According to HSE06@PBE, In3GaSe4 [P3m1] has a calculated VBM–CBM gap of 0.95 eV.

According to r2SCAN, CuS [P4_2/mmc] (+1.6% strain applied along the [100] axis) has a calculated VBM–CBM gap of 0.00 eV.